At the r2SCAN+rVV10 level, In2K3P3 in #63 shows a bulk/shear modulus ratio of 2.41, a longitudinal wave velocity of 3.67 km s⁻¹, a v_t of 1.90 km s⁻¹, an average speed of sound of 2.13 km s⁻¹, a Debye temperature of 205 K and a minimal lattice thermal conductivity (k_min) of 0.44 W m-1 K-1.
At the r²SCAN level, RhMg16La2 in #160 shows a d_NN(Mg–Rh) of 2.82 Å, a minimum Mg–Mg interatomic distance of 2.87 Å, a d_NN(La–Rh) of 2.98 Å and a d_NN(La–Mg) of 3.56 Å.